calcium beryllium phosphide (CaBe2P2) (P-3m1, No. 164), lattice fixed to that of CaBe2As2 | HSE06@PBE | theoretical smallest direct gap 2.554 eV
half-Heusler lithium zinc phosphide, at 4 GPa | GW (G0W0@PBE) | theoretical smallest direct gap 2.682 eV
indium gallium phosphide (In2GaP3) (I-4m2, No. 119), lattice fixed to that of In2AlP3 | HSE06@PBE | theoretical smallest direct gap 1.567 eV
zinc-blende gallium nitride | HSE06@PBE | theoretical smallest direct gap 3.010 eV [measured: band gap 3.23 eV (zincblende, 298 K)]